DFT results

Crystal & Space group & Case & Method & Remark & Result \\
\hline
bismuth orthoborate & R$\bar{3}$c, no. 167 & - & DFT-HSE06 & - & computed band gap 3.71 eV \\
Al$_{4}$Sb$_{2}$SnTe & P$\bar{4}$2m, no. 111 & (110)-oriented surface & DFT-r2SCAN & - & surface energy 0.60 J/m² \\
F$_{48}$MgPt$_{8}$Sr$_{7}$ & R$\bar{3}$, no. 148 & - & r2SCAN0 & - & volume 15.5 Å³ per atom \\
ErPt & P63/mmc & - & DFT-r2SCAN & 4f moments left out & net magnetic moment 0.00 μB per atom \\
BGe$_{3}$Nb$_{5}$ & P6$_{3}$/mcm, no. 193 & - & DFT-r2SCAN & - & density 8.33 g/cm³; energy above competing phases -9 meV/atom; cohesive energy 6.19 eV/atom; states at Fermi level 0.49 per eV per atom \\
As$_{9}$H$_{6}$Ir$_{9}$N$_{2}$S$_{9}$ & P2$_{1}$, no. 4 & - & rev-vdW-DF2 & - & computed excess of a free layer's least direct gap over its band gap 0.29 eV; depth of a free layer's highest filled level below the vacuum's 1.96 eV; step in the vacuum level across a free layer 0.00 eV; computed excess of a free layer's band gap over the crystal's -0.37 eV; net moment of a free layer 0 μB per nm² \\
Zr2CuSi2PSe & P4/nmm & - & r2SCAN+rVV10 & - & computed band gap 0.00 eV \\
Mg$_{22}$SnTe$_{24}$ & Amm2, no. 38 & - & DFT-r2SCAN & - & shear modulus 13 GPa; Young's modulus 35 GPa \\
KPt4Si4 & I422 & - & DFT-r2SCAN & - & net magnetic moment 0.00 μB per atom \\
FeGaNb$_{4}$ & P4/mcc, no. 124 & (101)-oriented surface & DFT-r2SCAN & - & work function 4.12 eV \\
Ge$_{4}$InKS$_{4}$Se$_{6}$ & C2, no. 5 & - & DFT-HSE06 & - & computed band gap 3.00 eV \\
dilithium oxide & P4/nmm, no. 129 & - & DFT-r2SCAN & - & net magnetic moment 0.00 μB per atom \\